Simulation summary

| crystal | symmetry | case | functional | remark | result |
|---|---|---|---|---|---|
| InGaZnO4 | P2/m | Si_Ga–O_i center, cation-ordered structure, lowest-energy configuration for each charge state | hybrid DFT (HSE06) | the pair may not be bound; the supercell may bias an open shell's anisotropy; not checked against measurements | change in defect formation energy at -1.5% volumetric strain under hydrostatic deformation, charge state +2, Fermi level at the VBM 179 meV; change in defect formation energy at +1.5% volumetric strain under hydrostatic deformation, charge state +2, Fermi level at the VBM -175 meV; formation energy at -2% (001) biaxial strain relative to the unstrained crystal, charge state +2, Fermi level at the valence band maximum -398 meV; formation energy at +2% (001) biaxial strain relative to the unstrained crystal, charge state +2, Fermi level at the valence band maximum 305 meV; ΔE^f (q = +2, E_F = E_v, σ ∥ [100], ε = -1%) -18 meV; ΔE^f (q = +2, E_F = E_v, σ ∥ [100], ε = +1%) 14 meV |
| Al | Fm-3m | Nb_Al | DFT-PBEsol | this method missed its lab check | hydrostatic strain-induced shift in formation energy at ΔV/V = -1.5% 4 meV; hydrostatic strain-induced shift in formation energy at ΔV/V = +1.5% 0 meV; ΔE_f at -2% biaxial strain in the (111) plane 10 meV; ΔE_f at +2% biaxial strain in the (111) plane 18 meV; ΔE_f at -1% strain under uniaxial stress along [100] -3 meV; ΔE_f at +1% strain under uniaxial stress along [100] -3 meV |
| L12 Al3Sc | Pm-3m | Sc_Al | DFT-PBEsol | not checked against measurements | hydrostatic strain-induced shift in formation energy at ΔV/V = -1.5% 96 meV; hydrostatic strain-induced shift in formation energy at ΔV/V = +1.5% -94 meV; E_f(ε) − E_f(0) for biaxial strain ε = -2% in the (001) plane, most favorable orientation 162 meV; E_f(ε) − E_f(0) for biaxial strain ε = +2% in the (001) plane, most favorable orientation -219 meV; ΔE_form (-1% strain, uniaxial stress ∥ [100], most stable orientation) 34 meV; ΔE_form (+1% strain, uniaxial stress ∥ [100], most stable orientation) -52 meV |
| diamond cubic Si | Fd-3m | Cl_Si, most favourable atomic arrangement for each defect charge | hybrid DFT (HSE06) | - | change in defect formation energy at -1.5% volumetric strain under hydrostatic deformation, charge state +2, Fermi level at the VBM 101 meV; change in defect formation energy at +1.5% volumetric strain under hydrostatic deformation, charge state +2, Fermi level at the VBM -104 meV; formation energy at -1% strain under [110] uniaxial stress relative to the unstrained crystal, charge state +2, energetically most favourable orientation, Fermi level at the valence band maximum 152 meV; formation energy at +1% strain under [110] uniaxial stress relative to the unstrained crystal, charge state +2, energetically most favourable orientation, Fermi level at the valence band maximum 25 meV |
| w-AlN | - | As_N, most favourable atomic arrangement for each defect charge | hybrid DFT (HSE06) | the spin is unsure; not checked against measurements | change in defect formation energy at -1.5% volumetric strain under hydrostatic deformation, charge state +2, Fermi level at the VBM 319 meV; change in defect formation energy at +1.5% volumetric strain under hydrostatic deformation, charge state +2, Fermi level at the VBM -311 meV; formation energy at +2% (001) biaxial strain relative to the unstrained crystal, charge state +2, Fermi level at the valence band maximum -398 meV; formation energy at -1% strain under [100] uniaxial stress relative to the unstrained crystal, charge state +2, energetically most favourable orientation, Fermi level at the valence band maximum 11 meV; formation energy at +1% strain under [100] uniaxial stress relative to the unstrained crystal, charge state +2, energetically most favourable orientation, Fermi level at the valence band maximum -107 meV |
| bixbyite In2O3 | - | Ru_In, most favourable atomic arrangement for each defect charge | hybrid DFT (HSE06) | the supercell may bias an open shell's anisotropy; not checked against measurements | change in defect formation energy at -1.5% volumetric strain under hydrostatic deformation, charge state +1, Fermi level at the VBM -98 meV; change in defect formation energy at +1.5% volumetric strain under hydrostatic deformation, charge state +1, Fermi level at the VBM 94 meV; change in defect formation energy at -2% biaxial strain in the (001) plane, most favorable orientation, charge state +1, Fermi level at the VBM -122 meV; change in defect formation energy at +2% biaxial strain in the (001) plane, most favorable orientation, charge state +1, Fermi level at the VBM 123 meV; formation energy at -1% strain under [110] uniaxial stress relative to the unstrained crystal, charge state +1, energetically most favourable orientation, Fermi level at the valence band maximum -31 meV; formation energy at +1% strain under [110] uniaxial stress relative to the unstrained crystal, charge state +1, energetically most favourable orientation, Fermi level at the valence band maximum 18 meV |
| sinoite (Si2N2O) | - | Mn_Si, most favourable atomic arrangement for each defect charge | hybrid DFT (HSE06) | the supercell may bias an open shell's anisotropy; not checked against measurements | change in defect formation energy at -1.5% volumetric strain under hydrostatic deformation, charge state -1, Fermi level at the VBM 133 meV; change in defect formation energy at +1.5% volumetric strain under hydrostatic deformation, charge state -1, Fermi level at the VBM -138 meV; formation energy at -2% (001) biaxial strain relative to the unstrained crystal, charge state -1, Fermi level at the valence band maximum 344 meV; formation energy at +2% (001) biaxial strain relative to the unstrained crystal, charge state -1, Fermi level at the valence band maximum -410 meV; ΔE^f (q = -1, E_F = E_v, σ ∥ [100], ε = -1%) 75 meV; ΔE^f (q = -1, E_F = E_v, σ ∥ [100], ε = +1%) -90 meV |
| 3C-SiC | F-43m | B on C's site next to a vacancy of C, in its lowest form at each charge | hybrid DFT (HSE06) | not checked against measurements | change in defect formation energy at -1.5% volumetric strain under hydrostatic deformation, charge state -1, Fermi level at the VBM 48 meV; change in defect formation energy at +1.5% volumetric strain under hydrostatic deformation, charge state -1, Fermi level at the VBM -59 meV; change in defect formation energy at -2% biaxial strain in the (001) plane, most favorable orientation, charge state -1, Fermi level at the VBM -641 meV; change in defect formation energy at +2% biaxial strain in the (001) plane, most favorable orientation, charge state -1, Fermi level at the VBM -543 meV; formation energy at -1% strain under [110] uniaxial stress relative to the unstrained crystal, charge state -1, energetically most favourable orientation, Fermi level at the valence band maximum -215 meV; formation energy at +1% strain under [110] uniaxial stress relative to the unstrained crystal, charge state -1, energetically most favourable orientation, Fermi level at the valence band maximum -156 meV |
| monoclinic ZrO2 | - | Cl_O–Vac_O center, most favourable atomic arrangement for each defect charge | hybrid DFT (HSE06) | not checked against measurements | change in defect formation energy at -1.5% volumetric strain under hydrostatic deformation, charge state +3, Fermi level at the VBM 162 meV; change in defect formation energy at +1.5% volumetric strain under hydrostatic deformation, charge state +3, Fermi level at the VBM -197 meV; formation energy at -2% (001) biaxial strain relative to the unstrained crystal, charge state +3, Fermi level at the valence band maximum 30 meV; formation energy at +2% (001) biaxial strain relative to the unstrained crystal, charge state +3, Fermi level at the valence band maximum -299 meV; ΔE^f (q = +3, E_F = E_v, σ ∥ [100], ε = -1%) 16 meV; ΔE^f (q = +3, E_F = E_v, σ ∥ [100], ε = +1%) -19 meV |
| Au | Fm-3m | Al_Au | DFT-PBEsol | this method missed its lab check | hydrostatic strain-induced shift in formation energy at ΔV/V = -1.5% -35 meV; hydrostatic strain-induced shift in formation energy at ΔV/V = +1.5% 31 meV; ΔE_f at -2% biaxial strain in the (111) plane -79 meV; ΔE_f at +2% biaxial strain in the (111) plane -19 meV; ΔE_f at -1% strain under uniaxial stress along [100] -7 meV; ΔE_f at +1% strain under uniaxial stress along [100] -3 meV |
| ordered Hf0.5Zr0.5O2 | Pc | C_O, ordered alloy, lowest-energy configuration for each charge state | hybrid DFT (HSE06) | the supercell may bias an open shell's anisotropy; not checked against measurements | change in defect formation energy at -1.5% volumetric strain under hydrostatic deformation, charge state +3, Fermi level at the VBM 148 meV; change in defect formation energy at +1.5% volumetric strain under hydrostatic deformation, charge state +3, Fermi level at the VBM -171 meV; formation energy at -2% (001) biaxial strain relative to the unstrained crystal, charge state +3, Fermi level at the valence band maximum 221 meV; formation energy at +2% (001) biaxial strain relative to the unstrained crystal, charge state +3, Fermi level at the valence band maximum -332 meV; ΔE^f (q = +3, E_F = E_v, σ ∥ [100], ε = -1%) 36 meV; ΔE^f (q = +3, E_F = E_v, σ ∥ [100], ε = +1%) -42 meV |
| C54 TiSi2 | Fddd | As on Si's site | DFT-PBEsol | not checked against measurements | hydrostatic strain-induced shift in formation energy at ΔV/V = -1.5% 28 meV; hydrostatic strain-induced shift in formation energy at ΔV/V = +1.5% -27 meV; ΔE_f at -2% biaxial strain in the (001) plane 74 meV; ΔE_f at +2% biaxial strain in the (001) plane -79 meV; ΔE_f at -1% strain under uniaxial stress along [100] 18 meV; ΔE_f at +1% strain under uniaxial stress along [100] -18 meV |
| zinc-blende InP | F-43m | Li on In's site, in its lowest form at each charge | hybrid DFT (HSE06) | - | change in defect formation energy at -1.5% volumetric strain under hydrostatic deformation, charge state -2, Fermi level at the VBM -58 meV; change in defect formation energy at +1.5% volumetric strain under hydrostatic deformation, charge state -2, Fermi level at the VBM 47 meV; change in defect formation energy at -2% biaxial strain in the (001) plane, most favorable orientation, charge state -2, Fermi level at the VBM -235 meV; change in defect formation energy at +2% biaxial strain in the (001) plane, most favorable orientation, charge state -2, Fermi level at the VBM -208 meV; formation energy at -1% strain under [110] uniaxial stress relative to the unstrained crystal, charge state -2, energetically most favourable orientation, Fermi level at the valence band maximum -121 meV; formation energy at +1% strain under [110] uniaxial stress relative to the unstrained crystal, charge state -2, energetically most favourable orientation, Fermi level at the valence band maximum -51 meV |
| θ-CuAl2 | - | W_Cu | DFT-PBEsol | not checked against measurements | hydrostatic strain-induced shift in formation energy at ΔV/V = -1.5% 102 meV; hydrostatic strain-induced shift in formation energy at ΔV/V = +1.5% -96 meV; ΔE_f at -2% biaxial strain in the (001) plane 213 meV; ΔE_f at +2% biaxial strain in the (001) plane -200 meV; ΔE_f at -1% strain under uniaxial stress along [100] 32 meV; ΔE_f at +1% strain under uniaxial stress along [100] -32 meV |
| beta-Si3N4 | P63/m | Ge on N's site, in its lowest form at each charge | hybrid DFT (HSE06) | not checked against measurements | change in defect formation energy at -1.5% volumetric strain under hydrostatic deformation, charge state +3, Fermi level at the VBM 76 meV; change in defect formation energy at +1.5% volumetric strain under hydrostatic deformation, charge state +3, Fermi level at the VBM -90 meV; formation energy at -2% (001) biaxial strain relative to the unstrained crystal, charge state +3, Fermi level at the valence band maximum 542 meV; formation energy at +2% (001) biaxial strain relative to the unstrained crystal, charge state +3, Fermi level at the valence band maximum -645 meV; formation energy at -1% strain under [100] uniaxial stress relative to the unstrained crystal, charge state +3, energetically most favourable orientation, Fermi level at the valence band maximum 31 meV; formation energy at +1% strain under [100] uniaxial stress relative to the unstrained crystal, charge state +3, energetically most favourable orientation, Fermi level at the valence band maximum -132 meV |
| quartz (SiO2) | P3221 | Au_i, most favourable atomic arrangement for each defect charge | hybrid DFT (HSE06) | the supercell may bias an open shell's anisotropy; not checked against measurements | change in defect formation energy at -1.5% volumetric strain under hydrostatic deformation, charge state +2, Fermi level at the VBM 29 meV; change in defect formation energy at +1.5% volumetric strain under hydrostatic deformation, charge state +2, Fermi level at the VBM -18 meV; formation energy at -2% (001) biaxial strain relative to the unstrained crystal, charge state +2, Fermi level at the valence band maximum 105 meV; formation energy at +2% (001) biaxial strain relative to the unstrained crystal, charge state +2, Fermi level at the valence band maximum -42 meV; formation energy at -1% strain under [100] uniaxial stress relative to the unstrained crystal, charge state +2, energetically most favourable orientation, Fermi level at the valence band maximum -9 meV; formation energy at +1% strain under [100] uniaxial stress relative to the unstrained crystal, charge state +2, energetically most favourable orientation, Fermi level at the valence band maximum -11 meV |
| theta-Al2O3 | - | Vac_Al–H_i center, most favourable atomic arrangement for each defect charge | hybrid DFT (HSE06) | the supercell may bias an open shell's anisotropy; not checked against measurements | change in defect formation energy at -1.5% volumetric strain under hydrostatic deformation, charge state 0 -16 meV; change in defect formation energy at +1.5% volumetric strain under hydrostatic deformation, charge state 0 3 meV; ΔE_form (-2% biaxial strain, (001) plane, q = 0) -206 meV; ΔE_form (+2% biaxial strain, (001) plane, q = 0) 168 meV; ΔE_f (q = 0) at -1% strain under uniaxial stress along [100] 26 meV; ΔE_f (q = 0) at +1% strain under uniaxial stress along [100] -22 meV |
| anatase TiO2 | I41/amd | Mn_Ti, most favourable atomic arrangement for each defect charge | hybrid DFT (HSE06) | the supercell may bias an open shell's anisotropy; not checked against measurements | change in defect formation energy at -1.5% volumetric strain under hydrostatic deformation, charge state -2, Fermi level at the VBM 142 meV; formation energy at -2% (001) biaxial strain relative to the unstrained crystal, charge state -2, Fermi level at the valence band maximum 364 meV; ΔE^f (q = -2, E_F = E_v, σ ∥ [100], ε = -1%) 80 meV |
| sphalerite (ZnS) | - | P_S, most favourable atomic arrangement for each defect charge | hybrid DFT (HSE06) | not checked against measurements | change in defect formation energy at -1.5% volumetric strain under hydrostatic deformation, charge state 0 24 meV; change in defect formation energy at +1.5% volumetric strain under hydrostatic deformation, charge state 0 -25 meV; formation energy relative to the unstrained crystal at -2% biaxial strain in the (001) plane, most stable orientation, defect charge 0 -28 meV; formation energy relative to the unstrained crystal at +2% biaxial strain in the (001) plane, most stable orientation, defect charge 0 -77 meV; formation energy at -1% strain under [110] uniaxial stress relative to the unstrained crystal, charge state 0, energetically most favourable orientation -22 meV; formation energy at +1% strain under [110] uniaxial stress relative to the unstrained crystal, charge state 0, energetically most favourable orientation -20 meV |
| wurtzite BeO | P63mc | B on Be's site, in its lowest form at each charge | hybrid DFT (HSE06) | not checked against measurements | change in defect formation energy at -1.5% volumetric strain under hydrostatic deformation, charge state -3, Fermi level at the VBM 418 meV; change in defect formation energy at +1.5% volumetric strain under hydrostatic deformation, charge state -3, Fermi level at the VBM -429 meV; formation energy at -2% (001) biaxial strain relative to the unstrained crystal, charge state -3, Fermi level at the valence band maximum 776 meV; formation energy at +2% (001) biaxial strain relative to the unstrained crystal, charge state -3, Fermi level at the valence band maximum -1242 meV; formation energy at -1% strain under [100] uniaxial stress relative to the unstrained crystal, charge state -3, energetically most favourable orientation, Fermi level at the valence band maximum 37 meV; formation energy at +1% strain under [100] uniaxial stress relative to the unstrained crystal, charge state -3, energetically most favourable orientation, Fermi level at the valence band maximum -320 meV |
| monoclinic HfO2 | - | Mg_Hf, most favourable atomic arrangement for each defect charge | hybrid DFT (HSE06) | not checked against measurements | change in defect formation energy at -1.5% volumetric strain under hydrostatic deformation, charge state -2, Fermi level at the VBM 49 meV; change in defect formation energy at +1.5% volumetric strain under hydrostatic deformation, charge state -2, Fermi level at the VBM -23 meV; formation energy at -2% (001) biaxial strain relative to the unstrained crystal, charge state -2, Fermi level at the valence band maximum 162 meV; formation energy at +2% (001) biaxial strain relative to the unstrained crystal, charge state -2, Fermi level at the valence band maximum -124 meV; ΔE^f (q = -2, E_F = E_v, σ ∥ [100], ε = -1%) 85 meV; ΔE^f (q = -2, E_F = E_v, σ ∥ [100], ε = +1%) -84 meV |
| Ag | Fm-3m | Ni_Ag | DFT-PBEsol | this method missed its lab check | hydrostatic strain-induced shift in formation energy at ΔV/V = -1.5% -73 meV; hydrostatic strain-induced shift in formation energy at ΔV/V = +1.5% 69 meV; ΔE_f at -2% biaxial strain in the (111) plane -99 meV; ΔE_f at +2% biaxial strain in the (111) plane 115 meV; ΔE_f at -1% strain under uniaxial stress along [100] -7 meV; ΔE_f at +1% strain under uniaxial stress along [100] 8 meV |
| c-BN | - | H_i–H_i center, most favourable atomic arrangement for each defect charge | hybrid DFT (HSE06) | the pair may not be bound; not checked against measurements | change in defect formation energy at -1.5% volumetric strain under hydrostatic deformation, charge state +2, Fermi level at the VBM 309 meV; change in defect formation energy at +1.5% volumetric strain under hydrostatic deformation, charge state +2, Fermi level at the VBM -306 meV; change in defect formation energy at -2% biaxial strain in the (001) plane, most favorable orientation, charge state +2, Fermi level at the VBM 810 meV; change in defect formation energy at +2% biaxial strain in the (001) plane, most favorable orientation, charge state +2, Fermi level at the VBM -311 meV; formation energy at -1% strain under [110] uniaxial stress relative to the unstrained crystal, charge state +2, energetically most favourable orientation, Fermi level at the valence band maximum 176 meV; formation energy at +1% strain under [110] uniaxial stress relative to the unstrained crystal, charge state +2, energetically most favourable orientation, Fermi level at the valence band maximum -143 meV |
| β-Ga2O3 | C2/m | Ge on Ga's site next to interstitial H, in its lowest form at each charge | hybrid DFT (HSE06) | not checked against measurements | change in defect formation energy at -1.5% volumetric strain under hydrostatic deformation, charge state 0 63 meV; change in defect formation energy at +1.5% volumetric strain under hydrostatic deformation, charge state 0 -59 meV; ΔE_form (-2% biaxial strain, (001) plane, q = 0) 36 meV; ΔE_form (+2% biaxial strain, (001) plane, q = 0) -13 meV; ΔE_f (q = 0) at -1% strain under uniaxial stress along [100] 42 meV; ΔE_f (q = 0) at +1% strain under uniaxial stress along [100] -38 meV |
| zinc-blende GaP | - | Vac_Ga, most favourable atomic arrangement for each defect charge | hybrid DFT (HSE06) | not checked against measurements | change in defect formation energy at -1.5% volumetric strain under hydrostatic deformation, charge state -2, Fermi level at the VBM -97 meV; change in defect formation energy at +1.5% volumetric strain under hydrostatic deformation, charge state -2, Fermi level at the VBM 74 meV; change in defect formation energy at +2% biaxial strain in the (001) plane, most favorable orientation, charge state -2, Fermi level at the VBM -206 meV; formation energy at -1% strain under [110] uniaxial stress relative to the unstrained crystal, charge state -2, energetically most favourable orientation, Fermi level at the valence band maximum -185 meV; formation energy at +1% strain under [110] uniaxial stress relative to the unstrained crystal, charge state -2, energetically most favourable orientation, Fermi level at the valence band maximum -60 meV |
| MgO | Fm-3m | Al_Mg–H_i center, most favourable atomic arrangement for each defect charge | hybrid DFT (HSE06) | not checked against measurements | change in defect formation energy at -1.5% volumetric strain under hydrostatic deformation, charge state 0 106 meV; change in defect formation energy at +1.5% volumetric strain under hydrostatic deformation, charge state 0 -105 meV; formation energy relative to the unstrained crystal at -2% biaxial strain in the (001) plane, most stable orientation, defect charge 0 -5 meV; formation energy relative to the unstrained crystal at +2% biaxial strain in the (001) plane, most stable orientation, defect charge 0 -312 meV; formation energy at -1% strain under [110] uniaxial stress relative to the unstrained crystal, charge state 0, energetically most favourable orientation 8 meV; formation energy at +1% strain under [110] uniaxial stress relative to the unstrained crystal, charge state 0, energetically most favourable orientation -84 meV |
| α-MoSi2 | - | Y_Mo | DFT-PBEsol | not checked against measurements | hydrostatic strain-induced shift in formation energy at ΔV/V = -1.5% 275 meV; hydrostatic strain-induced shift in formation energy at ΔV/V = +1.5% -273 meV; ΔE_f at -2% biaxial strain in the (001) plane 412 meV; ΔE_f at +2% biaxial strain in the (001) plane -490 meV; ΔE_f at -1% strain under uniaxial stress along [100] 68 meV; ΔE_f at +1% strain under uniaxial stress along [100] -98 meV |
| body-centered cubic Nb | - | Pd_Nb | DFT-PBEsol | this method makes the host too soft in shear; this method missed its lab check | hydrostatic strain-induced shift in formation energy at ΔV/V = -1.5% -65 meV; hydrostatic strain-induced shift in formation energy at ΔV/V = +1.5% 63 meV; ΔE_f at -2% biaxial strain in the (110) plane -37 meV; ΔE_f at +2% biaxial strain in the (110) plane 65 meV; ΔE_f at -1% strain under uniaxial stress along [100] -15 meV; ΔE_f at +1% strain under uniaxial stress along [100] 12 meV |
| HfSiO4 | I41/amd | Ge on Hf's site, in its lowest form at each charge | hybrid DFT (HSE06) | not checked against measurements | change in defect formation energy at -1.5% volumetric strain under hydrostatic deformation, charge state 0 -196 meV; change in defect formation energy at +1.5% volumetric strain under hydrostatic deformation, charge state 0 176 meV; ΔE_form (-2% biaxial strain, (001) plane, q = 0) -690 meV; ΔE_form (+2% biaxial strain, (001) plane, q = 0) 546 meV; formation energy at -1% strain under [100] uniaxial stress relative to the unstrained crystal, charge state 0, energetically most favourable orientation -175 meV; formation energy at +1% strain under [100] uniaxial stress relative to the unstrained crystal, charge state 0, energetically most favourable orientation 126 meV |
| CuAu-type In0.5Ga0.5As | - | Vac_Ga, ordered alloy, lowest-energy configuration for each charge state | hybrid DFT (HSE06) | not checked against measurements | change in defect formation energy at -1.5% volumetric strain under hydrostatic deformation, charge state -2, Fermi level at the VBM -85 meV; change in defect formation energy at +1.5% volumetric strain under hydrostatic deformation, charge state -2, Fermi level at the VBM 59 meV; formation energy at -2% (001) biaxial strain relative to the unstrained crystal, charge state -2, Fermi level at the valence band maximum -232 meV; formation energy at +2% (001) biaxial strain relative to the unstrained crystal, charge state -2, Fermi level at the valence band maximum 27 meV; formation energy at -1% strain under uniaxial stress along [100] (tetragonal axes) relative to the unstrained crystal, charge state -2, energetically most favourable orientation, Fermi level at the valence band maximum -132 meV; formation energy at +1% strain under uniaxial stress along [100] (tetragonal axes) relative to the unstrained crystal, charge state -2, energetically most favourable orientation, Fermi level at the valence band maximum -44 meV |
| CsCl-type NiAl | - | Hf_Ni | DFT-PBEsol | not checked against measurements | hydrostatic strain-induced shift in formation energy at ΔV/V = -1.5% 256 meV; hydrostatic strain-induced shift in formation energy at ΔV/V = +1.5% -249 meV; ΔE_f at -2% biaxial strain in the (001) plane 125 meV; ΔE_f at +2% biaxial strain in the (001) plane -342 meV; ΔE_f at -1% strain under uniaxial stress along [100] 24 meV; ΔE_f at +1% strain under uniaxial stress along [100] -47 meV |
| zinc-blende SiGe | F-43m | Zr on Si's site, an ordered alloy, in its lowest form at each charge | hybrid DFT (HSE06) | not checked against measurements | change in defect formation energy at -1.5% volumetric strain under hydrostatic deformation, charge state 0 56 meV; change in defect formation energy at +1.5% volumetric strain under hydrostatic deformation, charge state 0 -61 meV; formation energy relative to the unstrained crystal at -2% biaxial strain in the (001) plane, most stable orientation, defect charge 0 56 meV; formation energy relative to the unstrained crystal at +2% biaxial strain in the (001) plane, most stable orientation, defect charge 0 -142 meV; formation energy at -1% strain under [110] uniaxial stress relative to the unstrained crystal, charge state 0, energetically most favourable orientation -41 meV; formation energy at +1% strain under [110] uniaxial stress relative to the unstrained crystal, charge state 0, energetically most favourable orientation -85 meV |